Pd6IrPt (P4/mmm) by HSEsol → density of states within about 0.2 eV of the Fermi level 0.854 states/eV per atom